Crystal  System  Theory  Remark  Zirconium 3d binding-energy shift relative to the mean line inside defect-free orthorhombic Hf0.5Zr0.5O2 [eV]
o-phase Hf0.5Zr0.5O2(100) on an amorphous SiO2 layer  Zr atom (bonded to 7 O at 2.10 to 2.35 Å; 3.8 Å from the defect's centre; 1.3 Å into the orthorhombic Hf0.5Zr0.5O2 from the interface) at an O vacancy with added N (charge +5; 1.4 Å into the amorphous SiO2 from the interface) in a stack  r2SCAN ΔSCF on HSE06 geometries  atoms' shifts narrowly missed their lab check; one small model of the interface; the alloy is an ordered stand-in; includes a wider rearrangement of the stack; atoms move off their sites; a final state kept from drawing electrons into an empty level  1.41